Calculated properties

Experiment gives bulk BP (adamantine, F-43m) a band gap of 2.0 eV (300 K). With HSE06 hybrid DFT, we obtain for a 2D sheet of hexagonal BP (boron phosphide) (space group P63/mmc) (1L nanosheet) a calculated band gap of 1.36 eV. When bulk Nb6C5 (phase not stated) is measured, the band gap is 0 eV (a metal, no gap). With BLYP, we obtain for the (110) face of monoclinic Nb6C5 (9.0-Å-thick slab) a calculated band gap of 0.00 eV. When bulk SbI3 (R-3) is measured, the band gap is 2.3 eV. Calculations on a 2D sheet of rhombohedral antimony triiodide (1L nanosheet) with DFT-LDA yield a calculated band gap of 2.13 eV. With DFT-LDA, we obtain for monoclinic HfCl4 (hafnium tetrachloride) (space group P2/c) a calculated band gap of 3.84 eV. With HSE06@PBE, we obtain for the (100) face of tetragonal SnCd2F6 (space group I4/mmm) (7.9-Å-thick slab) a calculated band gap of 2.54 eV. With DFT-LDA, we obtain for the (11-20) face of trigonal CdHgSSe (space group P3m1) (6.3-Å-thick slab) a calculated band gap of 1.42 eV. With GLLB-SC, we obtain for the (010) face of γ-yttrium disilicate (5.4-Å-thick slab) a calculated band gap of 8.09 eV. With PBE+D3(BJ), we obtain for the (010) face of monoclinic AlGaAs2 (space group Cm) (7.9-Å-thick slab) a calculated band gap of 1.61 eV.